GaP doped with magnesium to a concentration of 4×10¹⁴ cm⁻³ at a strain of +0.43%
functional: VASP (r²SCAN)
remark: the next with an even envelope
energy separation to the next level: 24.8 meV

vaesite (nickel disulfide), NSP calculation
functional: r²SCAN+rVV10
E_form: -0.35 eV/atom
measured: NiS2 (Pa-3): formation enthalpy = -131.4 kJ/mol (298 K)

RhAcSb [Pnma]
functional: r²SCAN
ρ: 9.90 g/cm³
energy relative to the most stable decomposition products: 50 meV atom⁻¹
cohesive energy per atom: 4.82 eV/atom
density of states at the Fermi level: 0.85 per eV per atom

Pt2Rb(100) surface [Fd-3m]
functional: GGA-PBE
E_surf: 0.56 J/m2

olivine-type sodium tetrachlorozincate
functional: r²SCAN
ρ: 2.40 g/cm³
energy relative to the most stable decomposition products: -20 meV atom⁻¹
cohesive energy per atom: 3.07 eV/atom

LuNaO2 [C2]
functional: r²SCAN
net magnetization: 0.00 μB per atom

CuGdO3 [R-3c]
functional: r²SCAN
net magnetization: 0.00 μB per atom

threefold-coordinated oxygen vacancy adjacent to Ti in HfO2 at Δμ(O) = −3.7 eV
functional: HSE
structural relaxation energy associated with the first electron: 1.05 eV
optical depth of the first trapped electron: 3.53 eV
E_B: 0.527 eV

SnS–SnSe alloy (50% SnSe) doped with Tl to 10^19.04 cm⁻³ and grown at 300 °C at anion share 1
functional: VASP (PBEsol)
remark: in holes, at the solubility limit
doping limit in cm⁻³ (log10): 20.49

PbZr2C MAX phase
functional: r²SCAN+rVV10
ρ: 9.02 g/cm³
energy relative to the most stable decomposition products: -35 meV atom⁻¹
cohesive energy per atom: 6.51 eV/atom
density of states at the Fermi level: 0.41 per eV per atom
measured: density = 9.2 g/cm³ (M2AX (211 MAX phase), theoretical density from lattice parameters)

BiPtLi2(110) surface [F-43m]
functional: r²SCAN+rVV10
WF: 4.00 eV

Si(111) terminated with 2/3 NC and 1/3 H under +1% strain
functional: GGA-PBEsol
grafting energy: -0.210 eV per site